Cu [Fm-3m], ordered alloy with hafnium at a site fraction x = 1/16 on the copper sublattice, Cu15Hf, no net charge, symmetry Im-3m, stretched along [110], other stresses zero
functional: r²SCAN
d(Cu–Cu) (most elongated Cu–Cu bond, tensile strain ε = 5.5%): 2.701 Å
d(Cu–Cu) (most elongated Cu–Cu bond, tensile strain ε = 6%): 2.719 Å
d(Cu–Cu) (most elongated Cu–Cu bond, tensile strain ε = 6.8%): 2.746 Å
d(Cu–Cu) (most elongated Cu–Cu bond, tensile strain ε = 7.5%): 2.772 Å